First-principles data

## CHCHCCHCH(ads) on Mo(110)
rev-vdW-DF2 results
remark: this method missed its lab check
formation energy w.r.t. CH4(g) + H2(g): 3.24 eV

## Ti(HBr)(NH2)Br3 on the N/Ti-terminated (100) surface of TiN
RPBE//rev-vdW-DF2 results
remark: the same calculation in rev-vdW-DF2 missed its lab check; a bond is so stretched that an adsorbate may be little more than its pieces; some starts fell apart, so it may be short-lived
formation energy relative to Ti(s), HBr(g), NH3(g) and H2(g): -5.95 eV

## Ru(CH3C(CH)C(CH2)CH3) adsorbed on Ru/Si-terminated CsCl-type RuSi(110)
RPBE//rev-vdW-DF2 results
remark: the same calculation in rev-vdW-DF2 missed its lab check
energy of formation from Ru(s), CH4(g) and H2(g): 7.61 eV

## CH3C(O)CHC(CH2)O adsorbed on Rh(111) precovered with 2.5 I per nm², 1.57 nm² cell
r²SCAN+rVV10//rev-vdW-DF2 results
remark: the same calculation in rev-vdW-DF2 missed its lab check on clean surfaces; the slab's lower magnetic state isn't used
ΔE_form with CH4, H2O and H2 gases as the energy reference: 4.68 eV

## surface-bound TaHI4 on aluminum-terminated Al3Ta(110)
rev-vdW-DF2 results
remark: this method missed its lab check
energy of formation from Ta(s), HI(g) and H2(g): -5.76 eV

## Al(N(CH3)2)(EtCp) adsorbed on Al-terminated RuAl(100)
r²SCAN+rVV10//rev-vdW-DF2 results
remark: the same calculation in rev-vdW-DF2 missed its lab check
formation energy relative to Al(s), CH4(g), NH3(g) and H2(g): 7.92 eV

## interstitial F in amorphous In-Ga-Zn oxide (In:Ga:Zn = 2:3:1), at a site where it rests at charge -1 as a fluoride ion, with F bonded to Ga at 1.88 Å, Zn at 1.97 Å, Fermi level at the conduction band minimum, against ½F2
DFT (r2SCAN) results
remark: a learned potential made the glass; not checked against measurements; one site in one model; includes a lasting rearrangement of the glass
energy of formation for charge state -1: -2.60 eV

## CH3N(CH)CH2 on the Al/Ir-terminated (110) surface of IrAl
rev-vdW-DF2 results
remark: this method missed its lab check
ΔE_form with CH4, NH3 and H2 gases as the energy reference: 2.38 eV

## Ti(CH3NCH2)(N(CH3)2)3 adsorbed on Al-terminated Al3Ti(110)
optB88-vdW//rev-vdW-DF2 results
remark: the same calculation in rev-vdW-DF2 missed its lab check
formation energy relative to Ti(s), CH4(g), NH3(g) and H2(g): 4.08 eV

## CH3NH adsorbate on Ni-terminated δ-Ni2Si(100) (lattice axes b < a < c)
r²SCAN+rVV10//rev-vdW-DF2 results
remark: the same calculation in rev-vdW-DF2 missed its lab check
ΔE_form with CH4, NH3 and H2 gases as the energy reference: 0.04 eV

## CHCHCCH(ads) on Ru(10-15)
optB88-vdW//rev-vdW-DF2 results
remark: the same calculation in rev-vdW-DF2 missed its lab check
formation energy w.r.t. CH4(g) + H2(g): 3.35 eV

## Ir(CH2CHCH2)(CH2CCH2) adsorbed on Ir(111)
r²SCAN+rVV10//rev-vdW-DF2 results
remark: the same calculation in rev-vdW-DF2 missed its lab check
energy of formation from Ir(s), CH4(g) and H2(g): 5.18 eV

## AlClF on the Al/Ni-terminated (110) surface of NiAl
rev-vdW-DF2 results
remark: this method missed its lab check
formation energy relative to Al(s), HCl(g), HF(g) and H2(g): -3.72 eV

## atomic Cu adsorbed on Al-terminated θ-CuAl2(001) precovered with 9.6 Cl per nm², 1.46 nm² cell
rev-vdW-DF2 results
remark: this method missed its lab check on clean surfaces; the surface itself rearranges; the layer rearranges into a lower form than its reference; an adsorbed atom has sunk below the surface; an adsorbed state may be short-lived; may include a further rebuilding of the surface
E_f vs. bulk Cu: -0.34 eV
E_ads − E_ads(clean surface), positive if weaker: -0.74 eV

## CHOH* on the Mo/N-terminated β-Mo2N(001) surface
RPBE//rev-vdW-DF2 results
remark: the same calculation in rev-vdW-DF2 missed its lab check; the program warned about an electronic state; some starts fell apart, so it may be short-lived
ΔE_form with CH4, H2O and H2 gases as the energy reference: 1.94 eV

## ring-C6 adsorbed on Si-terminated TaSi2(10-12), ring-C6: a ring of bare carbon atoms
optB88-vdW//rev-vdW-DF2 results
remark: the same calculation in rev-vdW-DF2 missed its lab check; the surface itself rearranges
formation energy w.r.t. CH4(g) + H2(g): 9.84 eV